Simulation summary

| Compound | Symmetry | Functional | Remark | Magnetic moment [μB per atom] |
|---|---|---|---|---|
| CaGa₄O₇ | C2/c | r2SCAN | - | 0.00 |
| perovskite GdGaO₃ | - | r2SCAN | - | 0.00 |
| NaCl-type LaN | - | r2SCAN | - | 0.00 |
| Ti6AlGe | P-6m2 | r2SCAN | - | 0.00 |
| FeB-type HfB | - | r2SCAN+rVV10 | - | 0.00 |
| Hf2Si | I4/mcm | r2SCAN | - | 0.00 |
| Mo₂NiP | C2/m | r2SCAN | - | 0.00 |
| LuNiAl | P-62m | r2SCAN | - | 0.00 |
| Cu₂₃Ag₁₇ | P1 | r2SCAN | - | 0.00 |
| Y₂Si | I4/mmm | r2SCAN | the magnetic order is undecided | 0.15 |
| TaSiAs | P4/nmm | r2SCAN | - | 0.00 |
| Tl3In5Se8 | P422 | r2SCAN | - | 0.00 |
| Ti₅VC₃ | C2/m | r2SCAN | - | 0.00 |
| Tm₂Co₂Al | Immm | r2SCAN | 4f moments left out | 0.00 |
| Mn₆GeSi | P-6m2 | r2SCAN | - | 0.62 |
| TaVB | P4₂/mnm | r2SCAN | - | 0.00 |
| ScFeGe | P-62m | r2SCAN | - | 0.00 |
| ScZr₂In | P4/mmm | r2SCAN | - | 0.00 |
| MgBe₂Te₃ | Cc | r2SCAN | - | 0.00 |
| BiTaO4 | Pnna | r2SCAN | - | 0.00 |
| Zr3IrN | Cmcm | r2SCAN | - | 0.00 |
| SrGa₂O₄ | P2₁/c | r2SCAN | - | 0.00 |
| Ga₂GeTe | I-42d | r2SCAN | - | 0.00 |
| Zr₂Al | I4/mcm | r2SCAN | - | 0.00 |
| HfTi₂N₂ | Immm | r2SCAN | - | 0.00 |
| rhombohedral Sb₂Te₃ | R-3m | r2SCAN | - | 0.00 |
| Sc₃Ni₂Si₃ | Cmcm | r2SCAN | - | 0.00 |
| Cd₄TeS₃ | P-43m | r2SCAN | - | 0.00 |
| rock salt ThN | Fm-3m | r2SCAN | - | 0.00 |